| Formula | Space group | Functional | Remark | Formation energy from the elements [eV atom⁻¹] |
|---|---|---|---|---|
| tetragonal Ir4MnGd2As3 | P-4m2, #115 | r2SCAN | - | -0.79 |
| MnPd2Al4 | R-3m | PET-OMat-S (machine-learned potential) | - | -0.61 |
| cubic Mo4TaTi | F-43m, #216 | RPA@r²SCAN | - | 0.03 |
| orthorhombic Al6Ni5 | Immm, #71 | r²SCAN+rVV10 | - | -0.63 |
| monoclinic In6BiNi2Pd | Pm, #6 | r2SCAN | - | -0.14 |
| trigonal Sn2TaS4Se2 | P3m1, #156 | r²SCAN-L | doubtful: it includes the strain energy of another functional's geometry | -0.42 |
| YSbS | P4/nmm | HSE06 | doubtful: it includes the strain energy of another functional's geometry | -1.57 |
| tetragonal IrCr5 | P4/mmm, #123 | PBEsol | - | 0.02 |